With PBEsol, we obtain for tetragonal CaIn2Te4 (I4/m, tetragonal) a hole eff. mass (directional harmonic avg.) of 0.267 m_e, a Hill shear modulus of 9.93 GPa, a VRH Young's modulus of 24.89 GPa, an elastic constant C11 of 31.90 GPa and an elastic constant C12 of 8.87 GPa.
Calculations on tetragonal ordered Mg0.5Zn0.5PbSe2 (P-42m, tetragonal) with PBEsol yield a hole eff. mass (directional harmonic avg.) of 0.469 m_e.
Calculations on tetragonal AgBiF4 (P4/mmm, tetragonal) with TASK (remark: doubtful) yield a hole eff. mass (directional harmonic avg.) of 6.655 m_e.
With LMBJ, we obtain for cubic BaSrAuP (F-43m, cubic) a hole eff. mass (directional harmonic avg.) of 0.300 m_e.